beta-gallium(III) oxide [C2/m, no. 12], Cl dopant on an O site next to a N dopant on an O site, charge 0, on the O site with 3 Ga at 1.84 to 1.94 Å and the O site with 4 Ga at 1.87 to 2.07 Å, atom: Cl with 3 Ga at 2.23 to 2.44 Å and 2 O at 2.82 Å, part of the defect; PBEsol ΔSCF on r2SCAN geometries (remark: such values missed their lab check, which had only other elements); Cl 2p binding energy minus that of chlorine substituting for oxygen in charge state +1 -0.59 eV